Simulation summary

[DFT (PBEsol)] post-aragonite strontium carbonate: E_form = -2.29 eV/atom; vs lab value: SrCO3 (Pnma): formation enthalpy = -1220.1 kJ/mol, or -2.5291 eV/atom (298 K)
[DFT (PBEsol)] trigonal ordered Hf0.25Zr0.75P (space group No. 164): E_form = -1.47 eV/atom
[PET-OMat-S (machine-learned potential)] tetragonal PdOsSc2 (space group No. 123): E_form = -0.72 eV/atom
[r2SCAN+SOC] tetragonal Nb8Si (space group No. 139): E_form = -0.13 eV/atom
[PET-OMat-S (machine-learned potential)] monoclinic Sn4Pb4S2Te5Se (space group No. 10): E_form = -0.39 eV/atom
[r2SCAN+rVV10] trigonal tantalum dioxide (space group No. 164): E_form = -2.50 eV/atom
[DFT (PBEsol)] orthorhombic SnCdMg2Se4 (space group No. 25): E_form = -0.82 eV/atom
[r2SCAN meta-GGA] orthorhombic GaNiF5 (space group No. 71): E_form = -2.53 eV/atom